PtAl (space group P213), free-standing 0.42 nm diameter [111] nanowire, 8 atoms per repeat, as Al4Pt4 by DFT (r2SCAN) (remark: not checked against measurements; partly reconstructed from the ideal cut) → energy per atom relative to the bulk crystal at 0 K 1.793 eV atom⁻¹, excess energy normalized by the nominal surface area at 0 K 2.07 J m⁻²
Ag (space group Fm-3m), free-standing 1.51 nm diameter [110] nanowire, 30 atoms per repeat by PBEsol on rescaled r²SCAN geometries (remark: not checked against measurements) → energy per atom relative to the bulk crystal at 0 K 0.313 eV atom⁻¹, excess energy normalized by the nominal surface area at 0 K 1.12 J m⁻²
Nb1 P1 (space group I41md), suspended (112)-oriented film, 1.09 nm in thickness,, 10 atomic layers, unlike faces with the top one Nb-terminated by DFT (r2SCAN) (remark: not checked against measurements; magnetic here, unlike the bulk, perhaps spuriously) → energy per atom relative to the bulk crystal at 0 K 0.395 eV atom⁻¹, excess energy normalized by the nominal surface area at 0 K 2.15 J m⁻²
N1 Zr1 (space group Fm-3m), suspended (100)-oriented film, 0.46 nm in thickness,, 2 atomic layers by PBEsol on rescaled r²SCAN geometries (remark: not checked against measurements) → energy per atom relative to the bulk crystal at 0 K 0.533 eV atom⁻¹, excess energy normalized by the nominal surface area at 0 K 1.65 J m⁻²